With PET-OMat-S (machine-learned potential), we obtain for Hf₂Mn₃Fe in R3̄m, rhombohedral a polycrystalline shear modulus in the Voigt-Reuss-Hill approximation of 51.08 GPa, a modulus of elasticity (Hill average) of 137.4 GPa, an elastic stiffness coefficient c11 of 191.0 GPa, an elastic stiffness coefficient c12 of 112.0 GPa, an elastic stiffness coefficient c13 of 120.2 GPa and an elastic stiffness coefficient c33 of 263.9 GPa.
Calculations on YMn2PbSi in I4mm with MACE-MPA-0 (machine-learned potential) (remark: not the ground state) yield a polycrystalline shear modulus in the Voigt-Reuss-Hill approximation of 37.58 GPa, a modulus of elasticity (Hill average) of 93.67 GPa, an elastic stiffness coefficient c11 of 93.99 GPa, an elastic stiffness coefficient c12 of 64.31 GPa, an elastic stiffness coefficient c13 of 42.66 GPa and an elastic stiffness coefficient c33 of 77.10 GPa.